First-principles data

Crystal; Symmetry; System; Theory; Result
6R-calcium disilicide; -; -; DFT (r2SCAN); "lowest principal value of ρe-ph at 300 K from the r2SCAN functional 25.97 uOhm cm; resistivity anisotropy ρ_max/ρ_min (r2SCAN) 1.10; phonon-limited resistivity at 77 K from the Ziman formula (r2SCAN) 2.79 uOhm cm; r2SCAN phonon-limited TCR at 300 K 0.408 % per K; r2SCAN Drude scattering time τ at 300 K 27.0 fs; ħω_p (r²SCAN) 2.60 eV"
Sn₄AlInK₂; Cc, No. 9; temperature: 900, bands: hse06, carriers: electrons, doping: 19; perturbation theory (r2SCAN); high-frequency dielectric constant used as input to AMSET 18.4